formula	symmetry	system	method	remark	result
wurtzite AlN	-	point defect Ir_Al, total magnetic moment 1 μB for q = +1 and 2 μB for q = 0	HSE06	such values missed their lab check	emission FWHM at 0 K for electron capture in charge state +1 0.52 eV; emission FWHM at 0 K for hole capture in charge state 0 0.50 eV
wurtzite GaN	-	(v_N + Mn_Ga) complex, total magnetic moment 4 μB for q = +3 and 3 μB for q = +2	DD-r2SCAN	a lower electronic state was found; such values missed their lab check	emission FWHM at 0 K for electron capture in charge state +3 0.37 eV
diamond cubic Si	-	(C_i + Au_Si) complex, total magnetic moment 1 μB for q = 0 and 0 μB for q = -1	DD-r2SCAN	the spin is unsure; the same atoms are lower as another defect; may be a broken-symmetry spin state; such values missed their lab check	emission FWHM at 0 K for electron capture in charge state 0 0.10 eV; emission FWHM at 0 K for hole capture in charge state -1 0.10 eV
zinc-blende GaP	F-43m	Rh on Ga's site, net spin 0 μB at charge +2 and 1 μB at charge +1	HISS	such values missed their lab check	emission FWHM at 0 K for electron capture in charge state +2 0.17 eV
ordered Hf0.5Zr0.5O2	Pc, No. 7	(H_i + C_O) complex, 2Hf+1Zr-coordinated O site (mean 2.11 Å), net spin polarization 1 μB in the +2 charge state and 0 μB in the +1 charge state, +1 state taken in its metastable configuration	HISS	it has rearranged away from the named sites; one charge is never the lowest (negative U); such values missed their lab check	emission FWHM at 0 K for electron capture in charge state +2 0.58 eV
rutile GeO2	-	point defect Hg_Ge, total magnetic moment 0 μB for q = +2 and 1 μB for q = +1	DD-r2SCAN	such values missed their lab check	emission FWHM at 0 K for electron capture in charge state +2 0.64 eV
4H-SiC	-	(v_C + B_C) complex, both on k sites of C, spin moment 0 μB in charge state +1 and 1 μB in charge state 0	r2SCAN	such values missed their lab check	emission FWHM at 0 K for electron capture in charge state +1 0.36 eV; emission FWHM at 0 K for hole capture in charge state 0 0.40 eV
cubic CdTe	-	point defect Pd_Cd, total magnetic moment 2 μB for q = 0 and 1 μB for q = -1	HSE06	such values missed their lab check	emission FWHM at 0 K for electron capture in charge state 0 0.10 eV; emission FWHM at 0 K for hole capture in charge state -1 0.10 eV
baddeleyite-type HfO2	-	(H_i + Sn_Hf) complex, spin state with total moment 0 μB for defect charge -1 and 1 μB for defect charge -2, metastable form of the defect at charge -1	HSE06	one charge is never the lowest (negative U); the pair isn't bound at some charges; the host also self-traps holes; such values missed their lab check	emission FWHM at 0 K for hole capture in charge state -2 0.60 eV
β-Ga2O3	C2/m, No. 12	point defect Os_Ga, on Ga bonded to 6 O at 2.00 Å on average, magnetization 3 μB per cell at charge +2 and 2 μB per cell at charge +1	HSE06	the host also self-traps holes; such values missed their lab check	emission FWHM at 0 K for hole capture in charge state +1 0.52 eV
corundum (Al2O3)	-	(v_O + Y_Al) complex, spin state with total moment 0 μB for defect charge +2 and 1 μB for defect charge +1, metastable form of the defect at charge +1	DD-r2SCAN	such values missed their lab check	emission FWHM at 0 K for electron capture in charge state +2 0.76 eV; emission FWHM at 0 K for hole capture in charge state +1 0.78 eV
bixbyite In2O3	Ia-3, No. 206	point defect Zn_In, on In bonded to 6 O at 2.19 Å on average, magnetization 2 μB per cell at charge +1 and 1 μB per cell at charge 0	HISS	the same atoms are lower as another defect; such values missed their lab check	emission FWHM at 0 K for electron capture in charge state +1 0.50 eV
monoclinic ZrO2	P21/c	Au on Zr's site, net spin 1 μB at charge 0 and 0 μB at charge -1	DD-r2SCAN	one charge is never the lowest (negative U); such values missed their lab check	emission FWHM at 0 K for electron capture in charge state 0 0.61 eV
alpha-quartz SiO2	P3221	S on O's site next to Zr on Si's site, net spin 1 μB at charge +3 and 0 μB at charge +2, in a metastable form at charge +3	HISS	it has rearranged away from the named sites; an unsure charge correction; such values missed their lab check	emission FWHM at 0 K for electron capture in charge state +3 0.66 eV
hexagonal La2O3	P-3m1, No. 164	point defect N_O, spin state with total moment 0 μB for defect charge +7 and 1 μB for defect charge +6, metastable form of the defect at charge +7	DD-r2SCAN	it has rearranged away from the named sites; a lower electronic state was found; one charge is never the lowest (negative U); an unsure charge correction; such values missed their lab check	emission FWHM at 0 K for electron capture in charge state +7 0.52 eV
cubic C	Fd-3m, No. 227	point defect Cl_C, total magnetic moment 1 μB for q = +2 and 2 μB for q = +1	HISS	the spin is unsure; such values missed their lab check	emission FWHM at 0 K for hole capture in charge state +1 0.37 eV
beta-Si3N4	-	(H_i + Ge_Si) complex, spin state with total moment 1 μB for defect charge -2 and 0 μB for defect charge -3, metastable form of the defect at charge -2	HSE06	it has rearranged away from the named sites; one charge is never the lowest (negative U); the pair isn't bound at some charges; such values missed their lab check	emission FWHM at 0 K for hole capture in charge state -3 0.54 eV
rutile SnO2	-	point defect v_Sn, total magnetic moment 1 μB for q = -3 and 0 μB for q = -4	HISS	an unsure charge correction; such values missed their lab check	emission FWHM at 0 K for hole capture in charge state -4 0.55 eV